Computed values

- Al5InSb6 (C222): PET-OMAD-S (machine-learned potential) (remark: without LO-TO splitting) top zone-centre optical mode 328 cm^-1
- TiPtGe (P63mc): DFT-HSE06 (remark: without LO-TO splitting) top zone-centre optical mode 273 cm^-1
- FeAs2 (Pnnm): DFT-r2SCAN (remark: without LO-TO splitting) top zone-centre optical mode 339 cm^-1
- Mo5W (C2/m): PET-OMat-S (machine-learned potential) (remark: without LO-TO splitting) top zone-centre optical mode 251 cm^-1